{"formula": "Rh2AgSn2", "sg": "P4/mbm", "case": "(100) surface plane, 11.3 Å thin film", "xc": "PBEsol", "surface energy [J/m2]": 1.7}